DFT results

Compound	Space group	System	Theory	Remark	Result
InP	-	(Mg_In + Si_In) complex, charge 0, Cs symmetry, local vibrational mode: the 9th highest of 12 found about its light atoms, in a phonon gap	r2SCAN	further local modes may be missing	mode KE fraction on one P (2.54 Å from defect Mg) 0.03; angle of the mode eigenvector to a ⟨100⟩ axis at the defect's silicon atom 18 degrees
4H-SiC	P63mc	Mg on Si's site next to P on C's site, 4H polytype, charge -1, C3v symmetry, local vibrational mode: the 2nd highest of 5, mostly of atoms other than the defect's Mg	r2SCAN	may lie within the host's longitudinal optical band	mode KE fraction on one C at 2.04 Å from defect Mg (max. of 3 values) 0.21; fraction of the mode's kinetic energy on a C atom 2.04 Å from the defect's Mg atom (2nd largest fraction among 3 such atoms) 0.19; 3rd highest kinetic energy distribution (KED) fraction among the 3 carbon atoms 2.04 Å from the defect's magnesium 0.18
GaP	-	P_i, charge -1, C2 symmetry, local vibrational mode: the 2nd highest of 4 found about its light atoms	r2SCAN	-	E_kin(atom)/E_kin(mode) for one P at 2.12 Å from the defect P 0.34; proportion of the vibrational mode's kinetic energy localised on the phosphorus of the defect 0.32; fractional contribution of a nearby gallium atom to the kinetic energy of the mode (greater of 2 such contributions) 0.06; mode KE fraction on one Ga (2.24 Å from defect P) 0.06; squared amplitude of the normalized mass-weighted eigenvector on a nearby Ga atom (smaller value of 2 such atoms) 0.04; mode KE fraction on one Ga (2.29 Å from defect P) 0.04
alpha-quartz GeO2	-	(Vac_Ge + H_i) complex, charge 0, C1 symmetry, local vibrational mode: the 3rd highest of 4, in a phonon gap	r2SCAN	may lie within the host's longitudinal optical band	proportion of the vibrational mode's kinetic energy localised on the oxygen of the defect 0.59; modal KE fraction (O neighbor, 1.47 Å from defect O) 0.16; mode KE fraction on one Ge (1.83 Å from defect O) 0.11; polar angle θ of the displacement relative to c (defect O) 62 degrees
cubic Y2O3	Ia-3	Al on Y's site next to interstitial O, charge +2, C1 symmetry, local vibrational mode: the highest of 3	r2SCAN	-	proportion of the vibrational mode's kinetic energy localised on the oxygen of the defect 0.53; modal KE fraction (O neighbor, 1.45 Å from defect O) 0.24; modal KE fraction (O neighbor, 1.46 Å from defect O) 0.21; angle of the mode eigenvector to a ⟨111⟩ axis at the defect's oxygen atom 21 degrees
alpha-SnO	P4/nmm, No. 129	(N_O + Vac_O) complex, charge -1, C1 but nearly C2 symmetry, local vibrational mode: the only one	r2SCAN	may lie within the host's longitudinal optical band	proportion of the vibrational mode's kinetic energy localised on the nitrogen of the defect 0.74; fractional contribution of a nearby oxygen atom to the kinetic energy of the mode (greater of 2 such contributions) 0.09; squared amplitude of the normalized mass-weighted eigenvector on a nearby O atom (smaller value of 2 such atoms) 0.08; polar angle θ of the displacement relative to c (defect N) 84 degrees
bixbyite In2O3	-	(N_O + W_In) complex, charge +2, C1 symmetry, local vibrational mode: the 5th highest of 6, in a phonon gap	r2SCAN	-	fractional contribution to the kinetic energy of the mode from one oxygen atom located 2.87 Å from the defect nitrogen 0.19; squared amplitude of the normalized mass-weighted eigenvector on an O atom close to the defect 0.15; proportion of the vibrational mode's kinetic energy localised on the nitrogen of the defect 0.12; mode KE fraction on one W (1.80 Å from defect N) 0.06
β-Ga2O3	C2/m	Al on Ga's site next to interstitial O, charge 0, at a 6-fold site of Ga and a 3-fold site of O, C1 symmetry, local vibrational mode: the only one, mainly a stretch of O-O	r2SCAN	-	modal KE fraction (O neighbor, 1.45 Å from defect O) 0.50; proportion of the vibrational mode's kinetic energy localised on the oxygen of the defect 0.48
cubic BAs	F-43m	interstitial H, charge -1, C3v symmetry, local vibrational mode: the 3rd highest of 4, mostly of atoms other than the defect's H, 2-fold degenerate	r2SCAN	may lie within the host's longitudinal optical band	mode KE fraction on one B (1.20 Å from defect H) 0.71
m-ZrO2	-	(N_O + N_O) complex, charge +2, at a 3-fold site of O, C1 symmetry, local vibrational mode: the only one, mainly a stretch of N-N	r2SCAN	the ground state's spin is unsure	kinetic energy distribution (KED) fraction for one of the two N atoms in the defect 0.50; fraction of the mode's kinetic energy on the other of the two defect N atoms 0.50
HfO2	Pca21	N on O's site next to Sc on Hf's site, charge +2, at a 3-fold site of O, C1 symmetry, local vibrational mode: the only one	r2SCAN	-	proportion of the vibrational mode's kinetic energy localised on the nitrogen of the defect 0.65; kinetic energy distribution (KED) fraction for the more strongly contributing of 2 O atoms located 1.47 Å from the defect N 0.20; mode kinetic energy fraction on O at 1.47 Å from the defect N atom (lower value of 2 such neighbors) 0.14
HfZrO4	Pc	interstitial O next to interstitial O, polar orthorhombic phase, Hf and Zr in alternate (001) planes, charge +2, at a 3-fold site of O, C1 symmetry, local vibrational mode: the highest of 3, mainly a stretch of O-O	r2SCAN	the structure may be metastable in r2SCAN	share of the mode's kinetic energy (on the O with the shortest nearest-neighbour distance of the defect's 3) 0.54; modal KE fraction (O neighbor, 1.46 Å from defect O) 0.44
α-Al2O3	-	(C_Al + C_Al) complex, charge -2, Ci symmetry, local vibrational mode: the 5th highest of 5	r2SCAN	-	kinetic energy distribution (KED) fraction for the more strongly contributing of 2 O atoms located 1.31 Å from the defect C 0.27; mode kinetic energy fraction on O at 1.31 Å from the defect C atom (lower value of 2 such neighbors) 0.27; fraction of the mode's kinetic energy on the other of the two defect C atoms 0.12; kinetic energy distribution (KED) fraction for one of the two C atoms in the defect 0.12; fractional contribution of a nearby aluminum atom to the kinetic energy of the mode (greater of 2 such contributions) 0.07; squared amplitude of the normalized mass-weighted eigenvector on a nearby Al atom (smaller value of 2 such atoms) 0.07
CaF2	Fm-3m	O on F's site next to interstitial F, charge -1, C3v symmetry, local vibrational mode: the highest of 3, shared by the defect's O and F	r2SCAN	-	proportion of the vibrational mode's kinetic energy localised on the oxygen of the defect 0.65; proportion of the vibrational mode's kinetic energy localised on the fluorine of the defect 0.17; mode KE fraction on one Ca (2.32 Å from defect O) 0.03; angle of the mode eigenvector to a ⟨111⟩ axis at the defect's oxygen atom 0 degrees
wurtzite GaN	P63mc	Li on Ga's site next to Si on Ga's site, charge 0, Cs symmetry, local vibrational mode: the 9th highest of 11, in a phonon gap	r2SCAN	-	proportion of the vibrational mode's kinetic energy localised on the silicon of the defect 0.42; KE(N)/KE(mode) for N at 1.79 Å from defect Si (maximum over 3 such atoms) 0.10; fraction of the mode's kinetic energy on an N atom 1.79 Å from the defect's Si (2nd largest fraction among 3 such atoms) 0.10; fraction of the mode's kinetic energy on an N atom 1.79 Å from the defect's Si (3rd largest fraction among 3 such atoms) 0.07; polar angle θ of the displacement relative to c (defect Si) 89 degrees
2H-WS2	-	(Cl_S + H_i) complex, 2H polytype, at the measured lattice, charge -1, Cs symmetry, local vibrational mode: the 4th highest of 5, mostly of atoms other than the defect's H, in a phonon gap	r2SCAN	-	mode KE fraction on one Cl (2.06 Å from defect H) 0.83
2H-MoS2	P63/mmc	C on S's site next to Cl on S's site, 2H polytype, at the measured lattice, charge +1, C3v symmetry, local vibrational mode: the highest of 2	r2SCAN	-	proportion of the vibrational mode's kinetic energy localised on the carbon of the defect 0.90; mode KE fraction on one Mo (2.00 Å from defect C) 0.03; kinetic energy fraction of the mode localized on the larger contributor of the 2 Mo neighbors at 2.01 Å from the defect C 0.03; fraction of the mode's kinetic energy on a Mo atom 2.01 Å from the defect's C atom (smaller fraction of 2 such atoms) 0.03; polar angle θ of the displacement relative to c (defect C) 3 degrees
zinc-blende SiGe	F-43m	P on Ge's site next to interstitial O, an ordered alloy, charge +1, Cs symmetry, local vibrational mode: the 2nd highest of 7	r2SCAN	-	mode KE fraction on one Si (1.60 Å from defect O) 0.41; proportion of the vibrational mode's kinetic energy localised on the oxygen of the defect 0.34; mode KE fraction on one Ge (1.80 Å from defect O) 0.16; proportion of the vibrational mode's kinetic energy localised on the phosphorus of the defect 0.04; angle of the mode eigenvector to a ⟨110⟩ axis at the defect's oxygen atom 17 degrees
rutile SnO2	P42/mnm	Al on Sn's site next to N on O's site, charge +4, C1 symmetry, local vibrational mode: the 4th highest of 6 found about its light atoms	r2SCAN	the defect has a further local mode, which wasn't calculated	fractional contribution to the kinetic energy of the mode from one oxygen atom located 1.27 Å from the defect nitrogen 0.42; fractional contribution to the kinetic energy of the mode from one oxygen atom located 1.26 Å from the defect nitrogen 0.42; proportion of the vibrational mode's kinetic energy localised on the nitrogen of the defect 0.15
GaAs	-	(C_As + Si_Ga) complex, charge 0, C3v symmetry, local vibrational mode: the highest of 4, shared by the defect's C and Si	r2SCAN	-	proportion of the vibrational mode's kinetic energy localised on the carbon of the defect 0.82; proportion of the vibrational mode's kinetic energy localised on the silicon of the defect 0.17; angle of the mode eigenvector to a ⟨111⟩ axis at the defect's carbon atom 0 degrees
ZnO	-	(Al_Zn + Cu_Zn) complex, charge 0, C1 symmetry, local vibrational mode: the highest of 7, mainly a stretch of O-Al	r2SCAN	the structure may be metastable in r2SCAN	fractional contribution to the kinetic energy of the mode from one oxygen atom located 1.75 Å from the defect aluminum 0.60; proportion of the vibrational mode's kinetic energy localised on the aluminum of the defect 0.36; polar angle θ of the displacement relative to c (defect Al) 70 degrees
cubic Sc2O3	Ia-3, No. 206	(F_O + H_i) complex, charge -1, C1 symmetry, local vibrational mode: the 2nd highest of 3	r2SCAN	-	proportion of the vibrational mode's kinetic energy localised on the hydrogen of the defect 0.97; angle of the mode eigenvector to a ⟨110⟩ axis at the defect's hydrogen atom 4 degrees
hafnon (HfSiO4)	-	(B_Si + La_Hf) complex, charge 0, Cs symmetry, local vibrational mode: the 3rd highest of 3, in a phonon gap	r2SCAN	-	fractional contribution to the kinetic energy of the mode from one oxygen atom located 1.57 Å from the defect boron 0.32; fractional contribution to the kinetic energy of the mode from one oxygen atom located 1.50 Å from the defect boron 0.26; proportion of the vibrational mode's kinetic energy localised on the boron of the defect 0.20; kinetic energy distribution (KED) fraction for the more strongly contributing of 2 O atoms located 1.38 Å from the defect B 0.09; mode kinetic energy fraction on O at 1.38 Å from the defect B atom (lower value of 2 such neighbors) 0.09
c-BN	-	(Vac_N + H_i) complex, charge 0, C3v symmetry, local vibrational mode: the only one, mainly a stretch of B-H	r2SCAN	-	proportion of the vibrational mode's kinetic energy localised on the hydrogen of the defect 0.93; mode KE fraction on one B (1.10 Å from defect H) 0.07; angle of the mode eigenvector to a ⟨111⟩ axis at the defect's hydrogen atom 0 degrees